Crystal & Space group & Functional & Result \\
\hline
Ba$_{4}$Sr$_{3}$Zn & P4/mmm, No. 123 & r²SCAN & second-order elastic constant C$_{11}$ 28.8 GPa; second-order elastic constant C$_{12}$ 0.4 GPa; second-order elastic constant C$_{13}$ 7.0 GPa; second-order elastic constant C$_{33}$ 23.2 GPa; second-order elastic constant C$_{44}$ 9.6 GPa; second-order elastic constant C$_{66}$ 1.9 GPa \\
ZnMnSnO$_{4}$ & Imma, No. 74 & r²SCAN+U & second-order elastic constant C$_{11}$ 203 GPa; second-order elastic constant C$_{12}$ 90.5 GPa; second-order elastic constant C$_{13}$ 118 GPa; second-order elastic constant C$_{22}$ 294 GPa; second-order elastic constant C$_{23}$ 126 GPa; second-order elastic constant C$_{33}$ 217 GPa \\
Ca$_{2}$TaVO$_{6}$ & P$\bar{1}$, No. 2 & r²SCAN+U & second-order elastic constant C$_{24}$ 0.8 GPa; second-order elastic constant C$_{25}$ 1.0 GPa; second-order elastic constant C$_{26}$ -1.0 GPa; second-order elastic constant C$_{34}$ 3.1 GPa; second-order elastic constant C$_{35}$ -0.8 GPa; second-order elastic constant C$_{36}$ -4.3 GPa \\
Ba2PdP2 & C2/m & r²SCAN+rVV10 & second-order elastic constant C$_{11}$ 96.5 GPa; second-order elastic constant C$_{12}$ 33.7 GPa; second-order elastic constant C$_{13}$ 44.5 GPa; second-order elastic constant C$_{22}$ 103 GPa; second-order elastic constant C$_{23}$ 37.7 GPa; second-order elastic constant C$_{33}$ 91.3 GPa \\
Li$_{2}$In & Cmcm, No. 63 & r²SCAN & second-order elastic constant C$_{11}$ 65.5 GPa; second-order elastic constant C$_{12}$ 20.7 GPa; second-order elastic constant C$_{13}$ -7.4 GPa; second-order elastic constant C$_{22}$ 50.0 GPa; second-order elastic constant C$_{23}$ 20.5 GPa; second-order elastic constant C$_{33}$ 93.8 GPa \\
NbV$_{8}$Al$_{2}$ & C2/m, No. 12 & r²SCAN & second-order elastic constant C$_{11}$ 229 GPa; second-order elastic constant C$_{12}$ 78.5 GPa; second-order elastic constant C$_{13}$ 104 GPa; second-order elastic constant C$_{22}$ 183 GPa; second-order elastic constant C$_{23}$ 83.1 GPa; second-order elastic constant C$_{33}$ 179 GPa \\
C$_{24}$H$_{26}$Co & P$\bar{1}$, No. 2 & r²SCAN+rVV10 & second-order elastic constant C$_{11}$ 17.6 GPa; second-order elastic constant C$_{12}$ 7.4 GPa; second-order elastic constant C$_{13}$ 6.5 GPa; second-order elastic constant C$_{22}$ 15.7 GPa; second-order elastic constant C$_{23}$ 4.7 GPa; second-order elastic constant C$_{33}$ 21.9 GPa \\
Sr$_{6}$MgRu$_{2}$O$_{12}$ & C2/m, No. 12 & r²SCAN & second-order elastic constant C$_{46}$ 0.0 GPa \\
C13H13AgN2O2S & P-1 & r²SCAN+rVV10 & second-order elastic constant C$_{45}$ -0.2 GPa; second-order elastic constant C$_{46}$ -0.9 GPa; second-order elastic constant C$_{56}$ 3.8 GPa \\
V$_{3}$W$_{2}$Mo$_{3}$ & Immm, No. 71 & r²SCAN & second-order elastic constant C$_{11}$ 443 GPa; second-order elastic constant C$_{12}$ 169 GPa; second-order elastic constant C$_{13}$ 161 GPa; second-order elastic constant C$_{22}$ 381 GPa; second-order elastic constant C$_{23}$ 224 GPa; second-order elastic constant C$_{33}$ 381 GPa \\
SrRhPtGe2 & P4/nmm & r²SCAN & second-order elastic constant C$_{11}$ 176 GPa; second-order elastic constant C$_{12}$ 82.5 GPa; second-order elastic constant C$_{13}$ 89.5 GPa; second-order elastic constant C$_{33}$ 154 GPa; second-order elastic constant C$_{44}$ 55.4 GPa; second-order elastic constant C$_{66}$ 52.9 GPa \\
Ca$_{2}$Pt$_{2}$Zn$_{3}$ & C2/m, No. 12 & r²SCAN & second-order elastic constant C$_{44}$ 53.1 GPa; second-order elastic constant C$_{55}$ 31.4 GPa; second-order elastic constant C$_{66}$ 28.7 GPa; second-order elastic constant C$_{15}$ 4.3 GPa; second-order elastic constant C$_{25}$ 10.8 GPa; second-order elastic constant C$_{35}$ 17.0 GPa \\
Ni$_{3}$OF$_{5}$ & Amm2, No. 38 & r²SCAN+U & second-order elastic constant C$_{11}$ 226 GPa; second-order elastic constant C$_{12}$ 93.6 GPa; second-order elastic constant C$_{13}$ 85.6 GPa; second-order elastic constant C$_{22}$ 233 GPa; second-order elastic constant C$_{23}$ 29.7 GPa; second-order elastic constant C$_{33}$ 237 GPa \\
NiZrF6 & R-3 & r²SCAN+U & second-order elastic constant C$_{15}$ 0.3 GPa \\
CaCu$_{3}$Mn$_{3}$RuO$_{12}$ & R$\bar{3}$, No. 148 & r²SCAN+U & second-order elastic constant C$_{15}$ 3.3 GPa \\
Sr$_{2}$AlO$_{4}$ & I4/mmm, No. 139 & r²SCAN & second-order elastic constant C$_{11}$ 202 GPa; second-order elastic constant C$_{12}$ 83.3 GPa; second-order elastic constant C$_{13}$ 82.5 GPa; second-order elastic constant C$_{33}$ 231 GPa; second-order elastic constant C$_{44}$ 52.3 GPa; second-order elastic constant C$_{66}$ 94.8 GPa \\
CaLa$_{2}$As$_{2}$ & P4/mbm, No. 127 & r²SCAN+rVV10 & second-order elastic constant C$_{11}$ 110 GPa; second-order elastic constant C$_{12}$ 35.4 GPa; second-order elastic constant C$_{13}$ 36.0 GPa; second-order elastic constant C$_{33}$ 128 GPa; second-order elastic constant C$_{44}$ 39.4 GPa; second-order elastic constant C$_{66}$ 43.4 GPa \\
HgC$_{2}$NH$_{2}$I$_{2}$ & P$\bar{1}$, No. 2 & r²SCAN+rVV10 & second-order elastic constant C$_{44}$ 4.3 GPa; second-order elastic constant C$_{55}$ 7.1 GPa; second-order elastic constant C$_{66}$ 6.0 GPa; second-order elastic constant C$_{14}$ 2.1 GPa; second-order elastic constant C$_{15}$ 0.2 GPa; second-order elastic constant C$_{16}$ -0.8 GPa \\
Ti6Sn5 & Immm & r²SCAN & second-order elastic constant C$_{11}$ 207 GPa; second-order elastic constant C$_{12}$ 62.3 GPa; second-order elastic constant C$_{13}$ 64.9 GPa; second-order elastic constant C$_{22}$ 188 GPa; second-order elastic constant C$_{23}$ 79.3 GPa; second-order elastic constant C$_{33}$ 163 GPa \\
Tl4Nb2S11 & P-1 & r²SCAN+rVV10 & second-order elastic constant C$_{44}$ 8.2 GPa; second-order elastic constant C$_{55}$ 10.9 GPa; second-order elastic constant C$_{66}$ 12.4 GPa; second-order elastic constant C$_{14}$ -3.8 GPa; second-order elastic constant C$_{15}$ 2.3 GPa; second-order elastic constant C$_{16}$ -1.8 GPa \\
Ca$_{2}$V(PO$_{4}$)(P$_{2}$O$_{7}$) & P2$_{1}$/c, No. 14 & r²SCAN+U & second-order elastic constant C$_{46}$ 0.1 GPa \\
Ba$_{2}$Pd$_{3}$ZnGa$_{4}$ & P$\bar{4}$m2, No. 115 & r²SCAN & second-order elastic constant C$_{11}$ 103 GPa; second-order elastic constant C$_{12}$ 46.1 GPa; second-order elastic constant C$_{13}$ 60.4 GPa; second-order elastic constant C$_{33}$ 82.5 GPa; second-order elastic constant C$_{44}$ 24.6 GPa; second-order elastic constant C$_{66}$ 1.9 GPa \\
NiMn$_{5}$S$_{8}$ & F$\bar{4}$3m, No. 216 & r²SCAN & second-order elastic constant C$_{11}$ 93.9 GPa; second-order elastic constant C$_{12}$ 63.7 GPa; second-order elastic constant C$_{44}$ 39.2 GPa \\
Y$_{3}$Mg$_{2}$AgAu$_{3}$ & Amm2, No. 38 & r²SCAN & second-order elastic constant C$_{11}$ 99.3 GPa; second-order elastic constant C$_{12}$ 71.9 GPa; second-order elastic constant C$_{13}$ 76.4 GPa; second-order elastic constant C$_{22}$ 115 GPa; second-order elastic constant C$_{23}$ 61.1 GPa; second-order elastic constant C$_{33}$ 112 GPa \\